Within PBEsol ΔSCF on r2SCAN+rVV10 geometries, a Sb atom (in C2H6O2Sb; bonded to 2 O, and to O of the surface) of the adsorbed product of the step O-Sb(OEt)2* + H2O → O-Sb(OH)(OEt)* + EtOH (earlier: Sb(OEt)3 binds at O-H and loses OEt as EtOH) on α-cristobalite SiO2(101) with 4.9 single silanols per nm² (coverage 0.61 per nm²) (remark: not checked against measurements; the product may have lower forms; less sure, as electrons probably drifted into a level that the hole pulls down) is found to have a core-level Sb 3d5/2 binding-energy shift (relative to Sb bonded to 3 O in gaseous Sb(OEt)3) of 0.89 eV.